DFT results

Compound & Symmetry & System & Functional & Remark & Result \\
\hline
tetragonal WBa$_2$TeO$_8$ & I-4, #82 & - & PBEsol & - & volume 16.5 Å3/atom \\
rhombohedral Sb$_2$Se$_2$Te & R3m, #160 & 2D slab, 1-layer & LAK & doubtful & CBM depth below vacuum 4.39 eV \\
trigonal Mo$_4$S$_3$Se$_5$ & P3m1, #156 & P atom occupying a S lattice site (PS) (site 3 of 3), 1 of 9 replaced & LDA & doubtful: it includes the strain energy of another functional's geometry & energy of substitution 1.67 eV \\
Mo4GaS8 & F-43m & (001) surface, 9.7 Å film & PBEsol & - & surface energy 0.53 J/m2 \\